Computed values

DFT-PBEsol run on Ag2HgZrS2Te2 [C2] finished: formation energy from the elements = -0.4 eV/atom
hybrid DFT (HSE06) run on LiAl₂TaO₆ [R-3] finished: formation energy from the elements = -2.9 eV/atom
OFR2 run on Ti₂MoCo [Fm-3m] finished: formation energy from the elements = -0.3 eV/atom
DFT-PBEsol run on CsPbH [P21/m] finished: formation energy from the elements = -0.2 eV/atom